compound, system, functional, remark, result
As dangling bond (backed by two Ga and one In) with Se in place of the As near the interface of Al2O3 on In0.5Ga0.5As(110), "depth 0.6 Å in In0.5Ga0.5As from interface 1, upper In0.5Ga0.5As(110)/Al2O3 interface", HSE06, one site in one model; one charge is only metastable; this method missed its lab check, "ε(+1/0) − E_VBM, In0.5Ga0.5As -0.15 eV"
gallium vacancy in the vicinity of the interface between a pseudomorphic In0.5Ga0.5As layer and InP(001), "d = 8.1 Å from interface 1 into In0.5Ga0.5As, NN: 4 As", HSE06, one site in one model; a metastable level; a broken-symmetry spin state; this method missed its lab check, "ε(-1/-2) − E_VBM, In0.5Ga0.5As 0.21 eV; distance below the In0.5Ga0.5As CBM of the Fermi level at which charge states -1 and -2 have equal formation energy 0.31 eV; ε(-1/-2) − E_VBM, InP 0.67 eV; distance below the InP CBM of the Fermi level at which charge states -1 and -2 have equal formation energy 0.65 eV"